When a nanosheet of gallium sulfide GaS is calculated with revPBE+D3(BJ) (remark: without LO-TO splitting), the highest optical phonon frequency at Γ is 371 1/cm.
When Ga2GeIn2Te5 (space group R3m) ((0001)-plane biaxial strain: -1.5%) is calculated with r²SCAN, the density of states within about 0.2 eV of the Fermi energy is 0.420 states/eV per atom.
When PSnTe3 (space group P21/c) is calculated with PW91, the hole effective mass (harmonic mean over directions) is 1.215 m_0.
When GeSiCSn (space group Pmn21) is calculated with MACE-MPA-0 (machine-learned potential), the E_form is 0.2 eV atom⁻¹.